Computed values

hafnium zirconate (No. 7), lanthanum-aluminum pair (La_Hf–Al_Hf), polar orthorhombic phase, Hf and Zr in alternate (001) planes, charge -1, spin 1/2, about C1 symmetry, nucleus: Zr with 7 O at 2.06 to 2.29 Å, 3.55 Å from the atom with the most spin / DD-PBE0 on HSE06 geometries (remark: this charge is never the stable one; the isotropic part is numerically unsure by about 3 MHz; the isotropic part lacks core polarization) / isotropic ⁹¹Zr hyperfine coupling a 3.72 MHz
clean (10-10)-oriented AlN surface, F atom (in BF2; bonded to B, and to Al of the surface) of reacted BF3 (split into BF2 (on Al and N) and F (on Al)), adsorbed at an areal density of 1.08/nm² / r2SCAN+rVV10 (remark: other products may be lower) / bond length F-B 1.44 Å / bond length F-Al (to the surface) 1.92 Å / height above the adsorbate-free surface's top heavy atom 1.5 Å
α-cristobalite SiO2(101) with a single-silanol density of 4.9 nm⁻², band of the umbrella of CH3 bonded to Ga (2 modes per cell) at the reacting site after the step O-SiMe3* + GaMe3 → O-GaMe2* + SiMe4 (earlier: SiMe3(NMe2) binds at O-H and loses NMe2 as HNMe2), simulation cell of 1.6 nm² / r2SCAN+rVV10 (remark: such values missed their lab check in r2SCAN+rVV10; the product may have lower forms) / harmonic wavenumber of the band's lowest mode 1225 cm-1 / harmonic wavenumber of the band's highest mode 1231 cm-1
an SnS-type monolayer of Sn2SSe (Sn and S above, Sn and Se below), relaxed from a polar start / r2SCAN+rVV10 (remark: not checked against measurements) / effective charge of a metal atom over its polar displacement 4.5 e
amorphous Ga-Zn-O with Ga:Zn = 1:1, Ga atom (with a share of the trapped electrons; neighbours O at 1.96, 1.97 and 1.97 Å; nearest metal Zn at 2.41 Å; 2.56 Å from the defect) at interstitial H (charge -1; as a hydroxyl; nearest metals Zn at 2.4 Å, Ga at 2.5 Å, Ga at 2.6 Å, Zn at 2.7 Å and Ga at 3.0 Å) / LAK ΔSCF on r2SCAN geometries (remark: not checked against measurements; a learned potential made the glass; metals trap two of the electrons; includes a lasting rearrangement of the glass; without the cell's charged background, about 0.2 eV higher per unit of positive charge) / core-level Ga 2p binding-energy shift (relative to its element's mean in the defect-free film) -0.12 eV
amorphous In-Ga-O with In:Ga = 2:1, In atom (bonded to 6 O; 3.80 Å from the defect) at interstitial H (charge -1; as a hydroxyl; nearest metals In at 2.1 Å, In at 2.4 Å, In at 2.4 Å, In at 2.7 Å and In at 2.8 Å) / LAK on r2SCAN geometries (remark: such values missed their lab check, which had only other elements; a learned potential made the glass; the structure isn't a minimum in HSE06; it may ionize in a larger cell; metals trap two of the electrons, and in HSE06 such forms are almost never as stable as charge +1) / quadrupole coupling C_Q of ¹¹⁵In 349 MHz
the aqueous cleavage of the Si-Si bond of Si(SiH3)2F-SiH3 (a cluster model of silicon) by water (helped by H3PO4), 3 further explicit waters, etchant at 1 mol/L, associative path / ωB97M-V/C-PCM//B3LYP-D4 (remark: this method missed its lab check) / Gibbs energy of the product complex relative to the separated reactants (25 °C) -65.2 kJ/mol
amorphous In-Ga-O with In:Ga = 3:1, O atom (bonded to 3 In and 1 Ga at 1.88 to 2.28 Å), non-defective cell, melt-quench realization 6 / HSE06 on r2SCAN geometries (remark: such values missed their lab check; a learned potential made the glass) / quadrupole coupling C_Q of ¹⁷O -3.44 MHz
TiN (Fm-3m), in shear on (111) along [1-10], other stresses relaxed / r²SCAN (remark: not checked against measurements; in r2SCAN an instability sets in before the peak) / engineering shear strain at the peak stress 24.5 %
reaction MoCp(CO)2(NO)* → Mo(CO)2(NO)* + (Cp)* on Mo(110) precovered with 11.4 O per nm², A = 1.75 nm² / rev-vdW-DF2 (remark: this method missed its lab check on clean surfaces' barriers; the layer rearranges into a higher form than its reference, and a lower one may exist; the layer has a lower arrangement that the search missed) / activation barrier from the adsorbed reactant 3.38 eV
sapphire (aluminum(III) oxide), tellurium at the oxygen position (Te_O), spin-polarized, total moment 1 μB at charge state +3 and 0 μB at charge state +2, not the lowest-energy structure but a metastable one at charge state +3 / HSE (remark: one charge is never the lowest (negative U)) / mass-weighted displacement ΔQ between the charge states (+3/+2) 2.28 amu^½ Å / largest displacement of an atom between the charge states (+3/+2) 0.15 Å
single oxygen vacancy flanked by 2 N that substitute for 2 O, near the interface of amorphous HfO2 on amorphous In2O3, z = 1.0 Å into amorphous HfO2, with z = 0 at interface 1 / HSE (remark: one site in one model; a metastable level; involves a charge at which two N have bonded as N2 or its anion; a nearby site is lower; a lower state of another sort isn't counted; the defect moves or rebonds away from this site; includes a wider rearrangement of the stack; this method missed its lab check) / transition level above valence band of amorphous In2O3 (+4/+3) 1.45 eV